Computed values

α-cristobalite SiO2(101) slab bearing 4.9 single silanols (≡Si-OH) per square nanometer of surface, band of the Si-O stretch of O bonded to Mo and Si (mixed with the rock of CH3 bonded to N; one mode per cell) at the reacting site after the step O-H* + Mo(NtBu)2(NMe2)2 → O-Mo(NtBu)2(NMe2)* + HNMe2, 1.6 nm² cell by r2SCAN+rVV10 (remark: such values missed their lab check in r2SCAN+rVV10; the product may have lower forms) → harmonic vibrational wavenumber ν̃ 1060 cm^-1